First-principles data

r²SCAN+rVV10 predicts that layered hexagonal (held flat) GaN with Be on 8.33% of the cation sites and Zr on 8.33% of the cation sites (stress-free, one quasi-random Ga40Be4Zr4N48 cell) has a mean Bader charge of Ga of 1.69 e, a mean Bader charge of Be of 1.74 e, a mean Bader charge of Zr of 2.32 e and a mean Bader charge of N of -1.75 e.
r²SCAN+rVV10 gives GaN, layered hexagonal, buckling suppressed by constraint, cation-site dopants Mg (25%) and Mo (8.33%) (no applied stress, one SQS realization with cell contents Ga32Mg12Mo4N48) (remark: an electronic state is unsure) a mean Bader charge of Ga of 1.68 e, a mean Bader charge of Mo of 2.24 e, a mean Bader charge of Mg of 1.71 e and a mean Bader charge of N of -1.73 e.
r²SCAN+rVV10 gives wurtzite GaN with Li on 4.17% of the cation sites and Ta on 4.17% of the cation sites (stress-free, one quasi-random Ga44Li2Ta2N48 cell) a mean Bader charge of Ga of 1.66 e, a mean Bader charge of Li of 0.87 e, a mean Bader charge of Ta of 2.52 e and a mean Bader charge of N of -1.67 e.
r²SCAN+rVV10 predicts that GaN, layered hexagonal, buckling suppressed by constraint, cation-site dopants Ca (16.7%) and Ti (16.7%) (wz (0001) in-plane lattice, ε∥ = +2%, 1 SQS, Ga32Ca8Ti8N48) has a mean Bader charge of Ga of 1.66 e, a mean Bader charge of Ca of 1.42 e, a mean Bader charge of Ti of 2.04 e and a mean Bader charge of N of -1.68 e.
r²SCAN+rVV10 gives antipolar orthorhombic (Pbca) Hf0.5Zr0.5O2 with Ga on 9.38% of the cation sites and V on 9.38% of the cation sites (stress-free, one quasi-random Hf13Zr13Ga3V3O64 cell) a mean Bader charge of Ga of 2.02 e, a mean Bader charge of Hf of 2.73 e, a mean Bader charge of Zr of 2.69 e, a mean Bader charge of V of 2.33 e and a mean Bader charge of O of -1.30 e.
r²SCAN+rVV10 gives rocksalt-structured GaN with 8.33% of its cation sites taken by Ca and 8.33% by Sn (no applied stress, one SQS realization with cell contents Ga40Ca4Sn4N48) a mean Bader charge of Ga of 1.71 e, a mean Bader charge of Sn of 2.19 e, a mean Bader charge of Ca of 1.45 e and a mean Bader charge of N of -1.73 e.
r²SCAN+rVV10 gives Ga,V-codoped polar orthorhombic HfO2 (Pca2₁) with 9.38% Ga and 9.38% V on the cation sites (no applied stress, one SQS realization with cell contents Hf26Ga3V3O64) a mean Bader charge of Ga of 2.01 e, a mean Bader charge of Hf of 2.73 e, a mean Bader charge of V of 2.36 e and a mean Bader charge of O of -1.31 e.
r²SCAN+rVV10 predicts that GaN, layered hexagonal, buckling suppressed by constraint, cation-site dopants Li (12.5%) and Ti (25%) (no applied stress, one SQS realization with cell contents Ga30Ti12Li6N48) has a mean Bader charge of Ga of 1.70 e, a mean Bader charge of Li of 0.88 e, a mean Bader charge of Ti of 2.06 e and a mean Bader charge of N of -1.69 e.
r²SCAN+rVV10 predicts that layered hexagonal (held flat) GaN with Li on 12.5% of the cation sites and Zr on 25% of the cation sites (stress-free, one quasi-random Ga30Zr12Li6N48 cell) has a mean Bader charge of Ga of 1.67 e, a mean Bader charge of Li of 0.88 e, a mean Bader charge of Zr of 2.32 e and a mean Bader charge of N of -1.73 e.
r²SCAN+rVV10 predicts that calcium and niobium co-doped zinc blende GaN, 8.33 at.% Ca and 4.17 at.% Nb on the cation sublattice (no applied stress, one SQS realization with cell contents Ga42Ca4Nb2N48) has a mean Bader charge of Ga of 1.64 e, a mean Bader charge of Nb of 2.36 e, a mean Bader charge of Ca of 1.44 e and a mean Bader charge of N of -1.65 e.